First-principles data

cubic In₃AlAs₄ (space group P4̄3m), Mn replacing Al (Mn_{Al}), ordered alloy | r²SCAN+rVV10 | closest manganese–arsenic distance, charge state 0: 2.46 angstrom | manganese displacement from the lattice site in the 0 charge state: 0.02 angstrom | closest manganese–arsenic distance, charge state -1: 2.51 angstrom | manganese displacement from the lattice site in the -1 charge state: 0.01 angstrom